- P4TlY3Zn in P-43m, (001) biaxial strain, ε = -0.8%: WC calculated smallest direct gap 1.646 eV